Calculated properties

rubidium dititanate (Rb2Ti2O5) in C2/m / r2SCAN's harmonic phonons / zero-point renormalization of the band gap at fixed lattice parameters (r2SCAN phonons): -647 meV / vibrational correction to Eg at 300 K and fixed lattice constants from r2SCAN lattice dynamics: -769 meV